Computed values

| Formula | Space group | Case | Theory | Result |
|---|---|---|---|---|
| Al8Ag4CaSi | P4mm | neutral silicon-on-silver antisite defect (site 4 of 4), 28-atom cell, from the pure elements | r2SCAN | ΔE_f 0.24 eV |
| MgFeIr2 | P4/mmm | - | PBEsol | N(E) within ~0.4 eV of E_F 0.881 states/eV per atom; largest on-site spin moment 2.035 μB |